{"compound": "C₂GaInTa₄", "space_group": "P6̄m2, #187", "method": "r2SCAN meta-GGA", "D(E) averaged from about 0.2 eV below to about 0.2 eV above E_F [states/eV per atom]": 0.381}